Computed values

r2SCAN+D4 predicts that Bi2SbTe3 in P-3m1 (remark: without scattering by electrons; metallic, and in good metals electrons carry most of the heat; the lattice part leaves out scattering by electrons, so may be too high) has a lattice thermal conductivity along a at 300 K by the Boltzmann equation in r2SCAN of 2.13 W/(m K), a lattice thermal conductivity along b at 300 K by the Boltzmann equation in r2SCAN of 2.13 W/(m K), a lattice thermal conductivity along c at 300 K by the Boltzmann equation in r2SCAN of 0.36 W/(m K), a mean lattice thermal conductivity with one isotope of each element at 300 K by the Boltzmann equation in r2SCAN of 1.55 W/(m K) and a lattice thermal conductivity in its best direction at 300 K by the Boltzmann equation in r2SCAN of 2.13 W/(m K).